First-principles data

ZnScTlSSe3 [P1] / DFT-r2SCAN / ε_s 12.0
TiPtAl2 [Fm-3m] / DFT-PBEsol / cell volume per atom 14.8 Å^3/atom
Zr3S4Te2 [P3m1] / DFT-HSE06 / calculated band gap 0.00 eV
MgCd2HgS4 [I-42m], +1% biaxial strain in (001), no Poisson relaxation / mBEEF / total energy per atom referenced to zero strain 1.337 meV atom⁻¹ / average in-plane stress (tensile positive) 1.151 GPa